compound  space group  method  max. atomic moment [Bohr magnetons]  spontaneous magnetization [T]  modulus of the electron spin polarization P(EF) [%]  lowest energy among non-FM spin configurations, referenced to FM [meV per magnetic atom]
LiMn2Pt2Ga  Pmmm  r²SCAN  3.86  0.00  0.00  -24